Simulation summary

Cl at the Σ11 (113)[1-10] symmetric tilt grain boundary in fcc Au, most stable site, one solute atom per 0.71 nm² by r2SCAN -> smallest Cl-Au spacing around the Cl solute 2.54 Å, Q$_{Bader}$(Cl solute) -0.44 e, Voronoi cell volume of the Cl solute 20.0 Å^3